First-principles data

TM gives Ga replacing Si (GaSi) (site 1 of 3) in TiCo6Si6 (P-31m, trigonal) (1 in 18) a DOS within ~0.4 eV of E_F of 0.606 states/eV per atom, a DOS spin polarization near E_F of -2.26 % and a maximum spin magnetic moment on a single atom of 0.411 μB. MGGAC predicts that a neutral Si vacancy (next to 2 Si, 2 Ti and 2 V) in TiTa2VSi8 (C2) (36-atom cell) has a DOS within ~0.4 eV of E_F of 0.370 states/eV per atom. HSE06 predicts that La substituting for Mo in WC-type MoN (P-6m2) (12.5% La) has a DOS within ~0.4 eV of E_F of 0.357 states/eV per atom. optPBE-vdW predicts that Se replacing Sb (SeSb) in GaAlSb2 (C222, orthorhombic) (1 in 16) (remark: doubtful: the cells may differ in a second way, such as a distortion that only some of them made, so their differences needn't come from the stated change) has a DOS within ~0.4 eV of E_F of 0.383 states/eV per atom. r2SCAN predicts that a neutral H interstitial defect (H_i) in Fe5Ga3 (Cmmm, orthorhombic) (32-atom cell) has a DOS within ~0.4 eV of E_F of 0.476 states/eV per atom, a DOS spin polarization near E_F of -37.02 %, a M_tot per cell of 51.7 μB and a maximum spin magnetic moment on a single atom of 2.781 μB. r2SCAN gives AuNiBi (F-43m, cubic) a DOS within ~0.4 eV of E_F of 0.486 states/eV per atom. r2SCAN+SOC predicts that Si replacing As (SiAs) in CuAsSe (Pnma, orthorhombic) (1 in 8) has a DOS within ~0.4 eV of E_F of 0.191 states/eV per atom. HSE06 gives Cd substituting for Cu in PdCuSn4 (Fmmm) (1 in 4) a DOS within ~0.4 eV of E_F of 0.350 states/eV per atom.